Computed values

crystal; symmetry; system; method; remark; result
ordered Hf0.5Zr0.5O2; Pc; Ti–H complex (Ti_Hf–H_i), polar orthorhombic phase, alternating Hf and Zr (001) layers, charge state +1, C1 symmetry; HSE06 at r²SCAN's lattice; -; "hydrogen–oxygen bond distance in the defect center 0.968 Å; d(H···O) from the defect H to the closest acceptor it faces 2.105 Å"
α-quartz O2Si; P3221; Al–H complex (Al_Si–H_i), q = 0, point group C1; r²SCAN; -; "hydrogen–oxygen bond distance in the defect center 0.980 Å; d(H···O) from the defect H to the closest acceptor it faces 2.188 Å; net integrated spin magnetization 0 Bohr magnetons"
GaInO4Zn; P2/m; H interstitial (H_i), Ga/Zn row ordering, q = +1, point group C1, approximately Cs; PBEsol at r²SCAN's lattice; -; "hydrogen–oxygen bond distance in the defect center 0.989 Å; d(H···O) from the defect H to the closest acceptor it faces 1.996 Å"
zircon-type HfO4Si; -; Si–H complex (Si_Hf–H_i), q = +1, point group C1; r²SCAN; -; "hydrogen–oxygen bond distance in the defect center 0.996 Å; d(H···O) from the defect H to the closest acceptor it faces 1.747 Å; net integrated spin magnetization 0 Bohr magnetons"
monoclinic O2Zr; P21/c; Cl–H complex (Cl_O–H_i), charge state +2, 3-fold coordinated O site, C1 symmetry; RPBE at r²SCAN's lattice; -; "hydrogen–oxygen bond distance in the defect center 0.980 Å; d(H···O) from the defect H to the closest acceptor it faces 1.985 Å"
rutile O2Sn; -; H interstitial (H_i), q = +1, point group Cs; HSE06 at r²SCAN's lattice; -; "hydrogen–oxygen bond distance in the defect center 0.982 Å; d(H···O) from the defect H to the closest acceptor it faces 2.084 Å"
N2OSi2; Cmc21; B–H complex (B_Si–H_i), q = 0, point group C1; PBEsol at r²SCAN's lattice; -; "hydrogen–oxygen bond distance in the defect center 0.974 Å; d(H···N) from the defect H to the closest acceptor it faces 2.435 Å; interatomic distance d_B–N from the defect B, averaged over 3 adjacent N atoms 1.487 Å"
monoclinic HfO2; -; Ca–H complex (Ca_Hf–H_i), q = -1, point group C1; r²SCAN; -; "hydrogen–oxygen bond distance in the defect center 0.992 Å; d(H···O) from the defect H to the closest acceptor it faces 1.74 Å; net integrated spin magnetization 0 Bohr magnetons"
cubic In2O3; -; H–O complex (H_i–O_i), q = +1, point group C1; HSE06 at r²SCAN's lattice; -; "shortest H–O bond length at the defect (80-site supercell, single k-point) 1.013 Å; r(H···O) (defect H to nearest acceptor it faces, 80-site cell, 1×1×1 k-mesh) 1.475 Å; bond length r(O–H) (2nd shortest at the defect centre, 80-site simulation cell, one k-point) 1.475 Å"
anatase TiO2; I41/amd; vacancy of Ti next to interstitial H, charge -3, C1 symmetry; HSE06 at r²SCAN's lattice; -; "hydrogen–oxygen bond distance in the defect center 0.980 Å; d(H···O) from the defect H to the closest acceptor it faces 1.769 Å"
β-Ga2O3; C2/m; Li–H complex (Li_Ga–H_i), -1 charge state, 4-fold coordinated Ga site, Cs symmetry; RPBE at r²SCAN's lattice; -; "hydrogen–oxygen bond distance in the defect center 0.974 Å; d(H···O) from the defect H to the closest acceptor it faces 2.157 Å; interatomic distance d_Li–O from the defect Li, averaged over 2 adjacent O atoms 1.800 Å"
zincite (OZn); -; Mg–H complex (Mg_Zn–H_i), q = +1, point group Cs; RPBE at r²SCAN's lattice; -; "hydrogen–oxygen bond distance in the defect center 0.971 Å; d(H···O) from the defect H to the closest acceptor it faces 2.489 Å; interatomic distance d_Mg–O from the defect Mg, averaged over 4 adjacent O atoms 1.955 Å"
alpha-Al2O3; R-3c; H–O complex (H_i–O_i), q = +1, point group C1; RPBE at r²SCAN's lattice; -; "shortest H–O bond length at the defect (80-site supercell, single k-point) 1.070 Å; r(H···O) (defect H to nearest acceptor it faces, 80-site cell, 1×1×1 k-mesh) 1.319 Å; bond length r(O–H) (2nd shortest at the defect centre, 80-site simulation cell, one k-point) 1.319 Å"
cubic O3Y2; -; Al–H complex (Al_Y–H_i), q = +1, point group C1; PBEsol at r²SCAN's lattice; the structure may be metastable in r2SCAN; "hydrogen–oxygen bond distance in the defect center 1.006 Å; d(H···O) from the defect H to the closest acceptor it faces 1.774 Å; interatomic distance d_Al–O from the defect Al, averaged over 4 adjacent O atoms 1.855 Å"
CaF2; Fm-3m; O on F's site next to interstitial H, charge 0, C3v symmetry; PBEsol at r²SCAN's lattice; -; "hydrogen–oxygen bond distance in the defect center 0.975 Å; d(H···F) from the defect H to the closest acceptor it faces 2.302 Å"